Simulation summary

## indium arsenide, Fe_{In} defect, at the chemical-potential limit giving the lowest formation energy, Δμ(Fe) = -0.02 eV, Δμ(In) = -0.48 eV (elemental references)
r²SCAN+rVV10 with HSE06 band edges results
remark: not checked against measurements
charge-state 0 formation energy (E_F at the VB maximum): 1.07 eV
charge-state -1 formation energy (E_F at the VB maximum): 1.72 eV
E_form (E_F at midgap): 1.07 eV

## bare Mo(110), MoCl5 adsorbed on a full inhibitor layer of 1,3-dimethylimidazol-2-ylidene (bound by IMe → C5H7N2* + ½ H2; 2.6 per nm²), 1.54 nm² cell, gas at 10 Pa
transition-state theory on r²SCAN+rVV10 results
remark: not checked against measurements; with estimated vibrations
log10 of the fractional coverage of physisorbed or chemisorbed intact molecules in equilibrium with the gas at 400 °C, not counting reactions: 0.0

## CH3O* → HCHO* + H* step on the Ni-terminated δ-Ni2Si(100) slab (axes b < a < c)
harmonic transition-state theory on rev-vdW-DF2 results
remark: this method missed its lab check on barriers
log10 k_fwd (s⁻¹) at 200 °C: 3.7
log10 k_fwd (s⁻¹) at 300 °C: 5.3
log10 k_fwd (s⁻¹) at 400 °C: 6.5
log10(k_rev/s⁻¹) at 300 °C, per site at unit coverages: 10.0

## gas-phase ion-pair formation e⁻ + NbO(OMe)2 → NbO(OMe)⁺ + OCH3⁻ + e⁻
ωB97M-V//ωB97X-D3(BJ) results
remark: not checked against measurements
0 K thermochemical limit for the reaction: 10.35 eV

## Ga2O3 in the amorphous phase, H atom (of a hydroxyl; nearest O at 0.970 and 2.32 Å; its O has Ga at 1.90 Å (which has 4 O), Ga at 2.15 Å (5 O)) at interstitial H (charge +1; as a hydroxyl; nearest metals Ga at 2.4 Å, Ga at 2.6 Å, Ga at 2.6 Å, Ga at 3.1 Å and Ga at 3.4 Å)
r2SCAN meta-GGA results
remark: such values missed their lab check, which had only other elements; a learned potential made the glass; includes a lasting rearrangement of the glass
C_Q(²H): 0.287 MHz
asymmetry η_Q of the quadrupole coupling tensor: 0.07

## model structure 2 for the SiO2-on-Si(001) system, Si atom (bonded to 1 H at 1.49 Å, 1 O at 1.63 Å and 2 Si at 2.29 to 2.31 Å; bonded to the added H; 2.3 Å into the Si from the interface) at an O vacancy with added H (charge -1; 1.1 Å into the Si from the interface) in a stack
r²SCAN ΔSCF on HSE06 geometries results
remark: atoms' shifts narrowly missed their lab check; one small model of the interface; the passivant doesn't stay bonded at the defect; the frozen core made Si's shifts 12% too large in test molecules
ΔBE(Si 2p) vs. the interior mean of defect-free Si: 0.28 eV

## an isolated pair of neutral B and In atoms, lowest electronic state found, head-on collision, by centre-of-mass energy
scalar-relativistic Hartree-Fock results
remark: not checked against measurements
minimum internuclear distance at a collision energy of 1000 eV: 0.3959 Å
minimum internuclear distance at a collision energy of 3000 eV: 0.2512 Å

## ZnInGaO4 in R3m, B on Ga's site, ordered model, charge +2, B relaxed off the site, no free-carrier scattering, 1e20 defects/cm³
PBEsol (partly with r²SCAN force constants) + T-matrix and Boltzmann transport results
remark: the same calculation in r2SCAN missed its lab check on dopants that give free carriers; the defect's scattering is probably a little low; the real, disordered material conducts heat much less well
average phonon-defect scattering rate at 0.5 THz due to force-constant changes only: 0.098 ns⁻¹
average phonon-defect scattering rate at 1 THz due to force-constant changes only: 1.5 ns⁻¹
average phonon-defect scattering rate at 1.5 THz due to force-constant changes only: 9.5 ns⁻¹
average phonon-defect scattering rate at 2 THz due to force-constant changes only: 47 ns⁻¹
average phonon-defect scattering rate at 3 THz due to force-constant changes only: 91 ns⁻¹
average phonon-defect scattering rate at 4 THz due to force-constant changes only: 99 ns⁻¹